First-principles data

## gas-phase ion-pair formation e⁻ + Zn(OEt) → Zn⁺ + OEt⁻ + e⁻
CCSD(T)//ωB97X-D3(BJ) results
remark: not checked against measurements
reaction threshold energy from thermochemistry at 0 K: 9.02 eV

## the gas-phase dissociative ionization e⁻ + ZrH → Zr⁺ + H + 2 e⁻
PBE0-D3(BJ)//ωB97X-D3(BJ) results
remark: not checked against measurements; a ground state's spin is unsure; an atom's spin-orbit lowering may be too small
reaction threshold energy from thermochemistry at 0 K: 9.13 eV

## ion-pair production in the gas phase (e + GaH₂ → GaH⁺ + H⁻ + e)
r²SCAN-D4//ωB97X-D3(BJ) results
remark: not checked against measurements
reaction threshold energy from thermochemistry at 0 K: 9.51 eV

## gas-phase ion-pair formation e⁻ + GeH2(PMe3) → GeH(PMe3)⁺ + H⁻ + e⁻
r²SCAN-D4//ωB97X-D3(BJ) results
remark: not checked against measurements
reaction threshold energy from thermochemistry at 0 K: 8.48 eV

## gas-phase dissociative electron attachment e⁻ + HCOOMe → OCH3⁻ + HCO, parent molecule: methyl formate
CCSD(T)//ωB97X-D3(BJ) results
remark: not checked against measurements
reaction threshold energy from thermochemistry at 0 K: 2.71 eV

## dissociative electron capture by gaseous AsFCl to give AsF + Cl⁻
B2GP-PLYP-D3(BJ)//ωB97X-D3(BJ) results
remark: not checked against measurements
reaction threshold energy from thermochemistry at 0 K: -0.27 eV

## ion-pair production in the gas phase (e + InHBr₂ → InBr₂⁺ + H⁻ + e)
ωB97M-V//ωB97X-D3(BJ) results
remark: not checked against measurements
reaction threshold energy from thermochemistry at 0 K: 9.85 eV

## gas-phase dissociative ionization e⁻ + GaCl2(Me-amd) → GaCl2 + Me-amd⁺ (rearranged) + 2 e⁻, Me-amd: N,N'-dimethylacetamidinato
PBE0-D3(BJ)//ωB97X-D3(BJ) results
remark: not checked against measurements
reaction threshold energy from thermochemistry at 0 K: 12.20 eV

## gas-phase ion-pair formation e⁻ + ZnMe(CF3) → ZnMe⁺ + CF3⁻ + e⁻
ωB97M-V//ωB97X-D3(BJ) results
remark: not checked against measurements
reaction threshold energy from thermochemistry at 0 K: 8.70 eV

## ion-pair production in the gas phase (e + GaCl(PH₃) → Ga(PH₃)⁺ + Cl⁻ + e)
r²SCAN-D4//ωB97X-D3(BJ) results
remark: not checked against measurements
reaction threshold energy from thermochemistry at 0 K: 6.59 eV

## the gas-phase dissociative electron attachment e⁻ + MgF(OH) → MgF⁻ + OH
PBE0-D3(BJ)//ωB97X-D3(BJ) results
remark: not checked against measurements
reaction threshold energy from thermochemistry at 0 K: 3.06 eV

## dissociative electron capture by gaseous GeHI₃ to give GeHI₂ + I⁻
B2GP-PLYP-D3(BJ)//ωB97X-D3(BJ) results
remark: not checked against measurements
reaction threshold energy from thermochemistry at 0 K: -0.35 eV

## the gas-phase ion-pair formation e⁻ + Rh(hfac)(CO) → Rh(hfac)⁻ + CO⁺ + e⁻, hfac: hexafluoroacetylacetonato
r²SCAN-D4//ωB97X-D3(BJ) results
remark: not checked against measurements
reaction threshold energy from thermochemistry at 0 K: 14.41 eV

## gas-phase dissociative ionization e⁻ + Mo(tBu)Cl5 → Mo(tBu)Cl4⁺ (as loosely held pieces) + Cl + 2 e⁻
r²SCAN-D4//ωB97X-D3(BJ) results
remark: not checked against measurements; the neutral has a lower form
reaction threshold energy from thermochemistry at 0 K: 8.65 eV

## dissociative electron capture by gaseous ScOF to give ScF + O⁻
B2GP-PLYP-D3(BJ)//ωB97X-D3(BJ) results
remark: not checked against measurements
reaction threshold energy from thermochemistry at 0 K: 5.39 eV

## the gas-phase dissociative ionization e⁻ + Zn(OH)(Me-amd) → Zn(OH) + Me-amd⁺ (rearranged) + 2 e⁻, Me-amd: N,N'-dimethylacetamidinato
r²SCAN-D4//ωB97X-D3(BJ) results
remark: not checked against measurements
reaction threshold energy from thermochemistry at 0 K: 11.69 eV

## the gas-phase ion-pair formation e⁻ + CH3CHF → CH3CF⁺ + H⁻ + e⁻, parent molecule: 1-fluoroethyl radical
PBE0-D3(BJ)//ωB97X-D3(BJ) results
remark: not checked against measurements
reaction threshold energy from thermochemistry at 0 K: 12.03 eV

## gas-phase dissociative ionization e⁻ + MoO2Cl2(OMe2) → MoO2Cl2 + Me2O⁺ + 2 e⁻
r²SCAN-D4//ωB97X-D3(BJ) results
remark: not checked against measurements
reaction threshold energy from thermochemistry at 0 K: 9.90 eV

## the gas-phase dissociative electron attachment e⁻ + BH2(OiPr) → BH(OiPr)⁻ + H
PBE0-D3(BJ)//ωB97X-D3(BJ) results
remark: not checked against measurements
reaction threshold energy from thermochemistry at 0 K: 4.26 eV

## gas-phase dissociative electron attachment e⁻ + SiMe2(vinyl) → SiMe2⁻ + C2H3
ωB97M-V//ωB97X-D3(BJ) results
remark: not checked against measurements
reaction threshold energy from thermochemistry at 0 K: 2.67 eV

## process e⁻ + Ge(SiH₃)₂ → Ge(SiH₃) + SiH₃⁻ (dissociative attachment, gas phase)
r²SCAN-D4//ωB97X-D3(BJ) results
remark: not checked against measurements
reaction threshold energy from thermochemistry at 0 K: 1.10 eV

## gas-phase dissociative ionization e⁻ + RuCpEt(CO)2 → RuCp(CO)2⁺ + C2H5 + 2 e⁻
B2GP-PLYP-D3(BJ)//ωB97X-D3(BJ) results
remark: not checked against measurements
reaction threshold energy from thermochemistry at 0 K: 9.24 eV

## ion-pair production in the gas phase (e + YOF → YF⁺ + O⁻ + e)
B2GP-PLYP-D3(BJ)//ωB97X-D3(BJ) results
remark: not checked against measurements
reaction threshold energy from thermochemistry at 0 K: 11.35 eV

## gas-phase dissociative ionization e⁻ + SiEt(OMe) → Si(OMe) + C2H5⁺ + 2 e⁻
ωB97M-V//ωB97X-D3(BJ) results
remark: not checked against measurements
reaction threshold energy from thermochemistry at 0 K: 11.00 eV